- baddeleyite-type HfO2, W_Hf–Vac_O complex, charge -2, spin 1, on the O site with 3 Hf at a mean 2.08 Å, about C1 symmetry, nucleus: Hf with 7 O at 2.04 to 2.25 Å, 3.83 Å from the atom with the most spin: DD-PBE0 on HSE06 geometries (remark: the ground state is unsure) net spin on the atom (in its Voronoi cell) 0.005 electrons
- intermediate in the gas-phase ligand-exchange reaction ReCl5 + Al(CH3)3 → Re(CH3)Cl4 + Al(CH3)2Cl, triplet state, old and new bonds both present: ωB97X-D3(BJ) Al-Cl distance (bond that the reaction forms) 2.25 Å, Al-Cl Mayer bond order (bond that the reaction forms) 0.68
- Ga-Zn-O in the amorphous phase (Ga:Zn at. ratio 5:1), O atom (bonded to 3 Ga; 3.47 Å from the defect) at interstitial H (charge -1; as a hydroxyl; nearest metals Ga at 2.4 Å, Ga at 2.5 Å, Ga at 2.6 Å, Ga at 2.6 Å and Ga at 2.9 Å): DFT (r2SCAN) (remark: not checked against measurements; a learned potential made the glass; metals trap two of the electrons; includes a lasting rearrangement of the glass; without the cell's charged background, about 0.2 eV higher per unit of positive charge; with the core hole its sign may differ) initial-state O 1s binding-energy shift (relative to its element's mean in the defect-free film) 0.23 eV, initial-state O 1s binding-energy shift (relative to the same atom without the defect) 0.01 eV
- α-quartz SiO2, F_O–H_i complex, net magnetization 0 μB (q = +2), 1 μB (q = +1), metastable geometry for q = +1: hybrid DFT (HSE06) (remark: one charge is never the lowest (negative U); the pair isn't bound at some charges; one vibration describes it poorly; such values missed their lab check) Huang Rhys factor (charge +2, from the geometry of charge +1) 81, effective phonon energy (charge +2, along the +2/+1 configuration coordinate) 33 meV, effective phonon energy (charge +1, along the +2/+1 configuration coordinate) 18 meV
- gaseous ZnCl(Me-amd), name: chloro(N,N'-dimethylacetamidinato)zinc: G0W0@ωB97X-D3(BJ)//ωB97X-D3(BJ) (remark: not checked against measurements) binding energy of occupied level 20 (counted from the highest, with levels of like energy grouped) 21.5 eV, binding energy of occupied level 21 (counted from the highest, with levels of like energy grouped) 23.3 eV, binding energy of occupied level 22 (counted from the highest, with levels of like energy grouped) 23.6 eV, binding energy of occupied level 23 (counted from the highest, with levels of like energy grouped) 24.1 eV, binding energy of occupied level 24 (counted from the highest, with levels of like energy grouped) 26.8 eV, binding energy of occupied level 25 (counted from the highest, with levels of like energy grouped) 29.5 eV
- amorphous indium gallium zinc oxide with an atomic ratio of In:Ga:Zn = 2:1:2, O atom (bonded to 2 In, 1 Ga and 1 Zn; 3.39 Å from the defect) at an O vacancy with one H 3.2 Å away (charge -1; as H on metal; the missing O was bonded to 1 In, 1 Ga and 2 Zn; the metals nearest to the vacant site are Ga at 1.5 Å, In at 1.9 Å, Zn at 2.2 Å, In at 3.0 Å and In at 3.6 Å): HSE06 on r2SCAN geometries (remark: such values missed their lab check; a learned potential made the glass; metals trap two of the electrons, and in HSE06 such forms are almost never as stable as charge +1) quadrupole coupling C_Q of ¹⁷O -1.75 MHz
- reaction Ru(dmbd)(CO)3* → Ru(dmbd)(CO)2* + CO* on Al-terminated RuAl(100) precovered with 22.3 Ru per nm², 1.61 nm² cell, dmbd: 2,3-dimethylbutadiene: RPBE//rev-vdW-DF2 (remark: the search may have missed a lower arrangement of the layer; it binds differently on the clean surface) energy of the transition state less that on the clean surface, both relative to the gas -3.77 eV
- CH2 on the (111) face of iridium precovered by N,N′-dimethylacetamidinate at 2.5 per nm², 1.61 nm² cell, Me-amd: N,N'-dimethylacetamidinate: rev-vdW-DF2 (remark: this method missed its lab check on clean surfaces; an adsorbed state may be short-lived; the clean surface's cell may differ in width) change in adsorption energy from the clean surface (positive if weaker) 0.13 eV
- the reaction Al(CH3CH(CH2)CH3)3* → Al(CH3CH(CH2)CH3)2* + CH3CH(CH2)CH3* on Al-terminated θ-CuAl2(001) precovered with 1.1 iPr-amd per nm², 1.83 nm² cell, iPr-amd: N,N'-diisopropylacetamidinate: r2SCAN+rVV10//rev-vdW-DF2 (remark: the same calculation in rev-vdW-DF2 missed its lab check on clean surfaces' barriers; an adsorbed state may be short-lived; the layer rearranges into a higher form than its reference, and a lower one may exist; the barrier may be far too high, as the top wasn't joined to the reactant; no saddle, as the path falls straight to the products) energy of the proposed path's top above the adsorbed reactant 0.38 eV
- the transition state in the aqueous oxidation of the Si-Ge bond of SiH2(GeH3)-GeH3 (a cluster model of SiGe) by Br2, 3 further explicit waters, etchant at 1 mol/L, one-step oxidation; at this point: Si-O forms, Ge-Br forms, Si-Ge breaks, Br-Br breaks and H transfer: B3LYP-D4/C-PCM Si-Ge distance (bond to the leaving group) 2.613 Å, magnitude of the imaginary frequency 134 cm-1, Si-O distance (forming bond) 4.129 Å, angle between the forming bond and the bond to the leaving group 123 degrees
- NbSi2 in P6_222, freestanding 1.1 nm (0001) film, 5-layer slab: RPBE on rescaled r2SCAN geometries (remark: this method missed its lab check on elements' work functions) work function 3.96 eV
- β-Ga2O3 in C2/m, Mg_Ga–Sn_Ga complex, charge +1, spin 1/2, on the Ga site with 6 O at a mean 2.00 Å and the Ga site with 6 O at a mean 2.00 Å, about C1 symmetry, nucleus: Ga with 4 O at 1.81 to 1.92 Å, 1.92 Å from the atom with the most spin: PBEsol on HSE06 geometries (remark: the isotropic part lacks core polarization) isotropic ⁶⁹Ga hyperfine coupling a -56.5 MHz, axial ⁶⁹Ga hyperfine coupling b (A∥ = a + 2b) 1.78 MHz
- amorphous indium gallium zinc oxide with an atomic ratio of In:Ga:Zn = 1:4:1, O atom (bonded to 3 Ga; 2.81 Å from the defect) at an O vacancy (charge +2; the missing O was bonded to 2 Ga and 1 Zn; nearest metals Ga at 1.9 Å, Zn at 2.1 Å, Ga at 2.6 Å, Ga at 3.4 Å and Ga at 3.4 Å): DFT (r2SCAN) (remark: such values missed their lab check; a learned potential made the glass; includes a lasting rearrangement of the glass) quadrupole coupling C_Q of ¹⁷O 5.89 MHz, field-gradient asymmetry η 0.66
- InAl7N8 in Cm, Mn_i, ordered alloy: DFT (r2SCAN) (remark: this charge state isn't settled) distance from the Mn atom to its nearest neighbour, N (charge +3) 1.90 Å
- (001) superlattice composed of the perovskites BaTiO3 and BaSnO3, 1 and 1 cation planes in turn, stress-free, space group Amm2, pseudocubic axes a ≤ b: r2SCAN+rVV10 (remark: not checked against measurements) lattice constant a 4.092 Å, lattice constant b 4.092 Å, lattice constant c 4.027 Å, volume per formula unit 67.43 Å³, mean bond angle at the anions that join octahedra 175.2 degrees, largest deviation of a cell angle from 90° 0.2 degrees
- Al2SbAs in P-4m2, In_Al, ordered alloy: hybrid DFT (HSE06) distance from the In atom to its nearest neighbour, As (charge 0) 2.64 Å, displacement of the In atom from the lattice site (charge 0) 0.01 Å
- amorphous In-Ga-Zn oxide (In:Ga:Zn = 2:3:1), O atom (bonded to 3 In and 1 Zn at 1.98 to 2.24 Å), defect-free, quenched sample 3: HSE06 on r2SCAN geometries (remark: such values missed their lab check; a learned potential made the glass) quadrupole coupling C_Q of ¹⁷O 2.25 MHz
- vacant Si site near the boundary between SiO2 and a Si(111) substrate, 0.9 Å into the Si from interface 1, at a site bonded to 1 O + 3 Si: TASK (remark: one site in one model; one charge is only metastable; includes a wider rearrangement of the stack; the carrier is trapped on other atoms nearby; its rebonding leaves an atom further out short of a bond; the same calculation in HSE06 missed its lab check) transition level above valence band of Si (-1/-2) 1.39 eV
- rock-salt MgO, Na_Mg–H_i complex, charge 0, Cs symmetry, local vibrational mode: the highest of 3, mainly a stretch of O-H: RPBE at r2SCAN's lattice harmonic wavenumber 3490 cm-1
- CH3CH(CH3)NC(CH3)N adsorbed on the Al/Ni-terminated (110) surface of NiAl precovered with Al at 12.8 nm⁻², slab cell with a surface area of 0.94 nm²: optB88-vdW//rev-vdW-DF2 (remark: the same calculation in rev-vdW-DF2 missed its lab check on clean surfaces; the surface itself rearranges) formation energy (against CH4(g), NH3(g) and H2(g)) 2.35 eV, change in adsorption energy from the clean surface (positive if weaker) -0.90 eV
- pristine AlN(10-10), C atom (in C2H6N; bonded to 3 H and N; C-N 1.46 Å) of the adsorbed product of the step Ti(NMe2)4 → Ti(NMe2)3* + NMe2*, 1.08 nm⁻² coverage: r2SCAN on r2SCAN+rVV10 geometries (remark: the product may have lower forms) Bader charge of C (ground state) 0.35 e, Bader charge of C (with the core hole, counting its charge) -0.78 e, adsorbate's gain of Bader electrons with the core hole (which overstates the charge transfer) 0.17
- 4H-SiC in P63mc, Re on Si's site, 4H polytype, charge 0, spin 1/2, on the hexagonal site of Si, about Cs symmetry, nucleus: Si with 4 C at 1.88 to 1.90 Å, 3.1 Å from the atom with the most spin, mean of 2 alike: hybrid DFT (HSE06) (remark: a mean over unlike nuclei or directions; the isotropic part lacks core polarization) isotropic ²⁹Si hyperfine coupling a -44.4 MHz, axial ²⁹Si hyperfine coupling b (A∥ = a + 2b) -3.74 MHz
- transition state in the aqueous cleavage of the Ge-H bond of GeH2(SiH3)-H (a cluster model of SiGe) by HF with H3O⁺, 3 further explicit waters, etchant at 1 mol/L, its parts already together, direct path with no adduct; at this point: Ge-F forms, Ge-H breaks and 3 H transfers: ωB97M-V/SMD//B3LYP-D4 Ge-H Wiberg bond order (bond to the leaving group) 0.42, intrinsic atomic orbital charge on the central Ge 0.48 e, intrinsic atomic orbital charge on the leaving H -0.17 e, Ge-F Wiberg bond order (forming bond) 0.24
- reaction TaCp(CO)2* → TaCp(CO)* + CO* on N-terminated ε-TaN(10-11): harmonic transition-state theory on RPBE//rev-vdW-DF2 log10 of the backward rate constant in s⁻¹ (300 °C, per site at unit coverages) 10.1